First-principles data

Compound  Space group  Case  Theory  Calculated electronic band gap [eV]  expt.
WNb₂VO₈  Pm  +3% strain along the [100] axis, no transverse cell relaxation  PBEsol  0.0  -
CdHg₃Zn₂O₆  P3m1  -  rSCAN  0.0  -
Zr₃Se₅S  -  sheet  HSE03  1.1  -
TaSnS₂Se₂  -  sheet  revPBE  0.0  -
TaSrSe₂  P6̄m2  -  PBEsol  0.0  -
TiSSe  -  sheet, same cell size and shape as SnSSe  HSE06  1.1  -
Co₃NiSi₄  R3  -  r2SCAN  0.0  -
rhombohedral BaTiO3  R3m  -  r2SCAN  2.8  BaTiO3 (P4mm): band gap 3.25 eV
GaAlN2  Cm  Cm order with 44% unlike pairs  r2SCAN  3.4  -
HfGeSiS₆  P2  -  HSE06@PBE  2.4  -
Nb₃WO₈  C2/m  under biaxial strain of -2.25% in the (001) plane  r2SCAN+D3(BJ)-ATM  0.0  -
niobium tetrachloride  C2/m  -  HSE06@PBE  1.9  -
Al₃B₅N₈  Cm  uniaxial strain ε = +1% along [100]  GLLB-SC  5.6  -
silicon carbide  P6₃/mmc  -  PBE+D2  1.0  SiC (phase not stated): band gap 2.86 eV (indirect)
Sn₃GeO₈  Pmmm  strained +0.75% in shear between [001] and [010]  PBE0@PBE  2.9  -
NbReP  Pnma  -  PBE  0.0  -